am-SiO2 with a surface OH concentration of 4.1 per nm², C atom (in a molecule with no bond to the surface; bonded to 2 C and 2 Co) of intact adsorbed dicobalt hexacarbonyl tert-butylacetylene, θ = 0.69 nm⁻² by HSE06 ΔSCF on r2SCAN+rVV10 geometries (remark: its lab check passed, but had no case like this; one small patch, and a learned potential made the glass; the surface is metastable, as it has a lower form) => C 1s core-level binding energy (CLBE, from the surface's pre-adsorption vacuum level, aligned to one measured peak) 289.68 eV
bare, unpassivated (110) RuAl, C atom (in C2H6Al; bonded to 3 H and Al, and to Ru of the surface) of reacted AlHMe2 (split into C2H6Al (on Ru) and H (on Ru)), θ = 1.00 nm⁻² by r2SCAN ΔSCF on r2SCAN+rVV10 geometries (remark: its lab check passed, but had no case like this; other products may be lower) => binding energy of the C 1s photoemission line (zero at the Fermi level, calibrated using one measured line) 283.52 eV
bare (100)-oriented silicon surface with asymmetric dimers in a primitive (2×2) pattern, C atom (bonded to 3 H and In; one of 3 alike) of intact adsorbed InMe3, θ = 0.85 nm⁻² by HSE06 ΔSCF on r2SCAN+rVV10 geometries (remark: its lab check passed, but had no case like this; at best metastable, as a reacted form is lower) => C 1s core-level binding energy (CLBE, from the surface's pre-adsorption vacuum level, aligned to one measured peak) 287.25 eV
NH2/NH-terminated β-Si3N4(0001) with 6.0 NH2 nm⁻² and 6.0 NH nm⁻², C atom (in C5H13O2Si; bonded to 3 H and C) of the adsorbed product of the step N-H* + Si(nPr)(OMe)3 → N-Si(nPr)(OMe)2* + MeOH, θ = 0.67 nm⁻² by r2SCAN ΔSCF on r2SCAN+rVV10 geometries (remark: its lab check passed, but had no case like this; the product may have lower forms) => C 1s core-level binding energy (CLBE, from the surface's pre-adsorption vacuum level, aligned to one measured peak) 289.40 eV
Ir(111), with a quarter layer of O in fcc hollows (2×2), C atom (in C6H14NSi; bonded to H, N and 2 C; one of 2 alike) of reacted SiH3(NiPr2) (split into C6H14NSi (on Ir and O), 2 × H (on Ir) and OH (with O from the slab, with no bond to the surface)), coverage 0.98 per nm² by PBEsol ΔSCF on r2SCAN+rVV10 geometries (remark: its lab check passed, but had no case like this; other products may be lower) => binding energy of the C 1s photoemission line (zero at the Fermi level, calibrated using one measured line) 284.72 eV
(-111)-oriented monoclinic HfO2 after surface hydroxylation (2.3 × 10¹⁴ terminal and 2.3 × 10¹⁴ bridging OH groups/cm²), C atom (bonded to H, 2 C and Hf; one of 8 alike) of intact adsorbed Hf(MeCp)2Me(OMe), θ = 0.76 nm⁻² by PBEsol ΔSCF on r2SCAN+rVV10 geometries (remark: its lab check passed, but had no case like this) => C 1s core-level binding energy (CLBE, from the surface's pre-adsorption vacuum level, aligned to one measured peak) 289.61 eV
Ru(0001) (clean surface), C atom (bonded to 3 H and C) of intact adsorbed EtCOOH, θ = 0.99 nm⁻² by PBEsol ΔSCF on r2SCAN+rVV10 geometries (remark: its lab check passed, but had no case like this; the hole is probably overscreened in this small cell) => binding energy of the C 1s photoemission line (zero at the Fermi level, calibrated using one measured line) 285.36 eV
gaseous trimethyl(methylcyclopentadienyl)platinum (Pt(MeCp)Me3), C atom (bonded to H, 2 C and Pt; C-C 1.43 Å, C-Pt 2.33 Å; one of 2 alike), in the isolated-molecule limit by PBEsol ΔSCF on r2SCAN+rVV10 geometries (remark: its lab check passed, but lacked some of these elements) => carbon 1s ionisation energy referred to the vacuum level and calibrated against one measured line 290.10 eV, shift in C 1s core ionisation energy relative to carbon attached to 4 H in CH4 gas -0.74 eV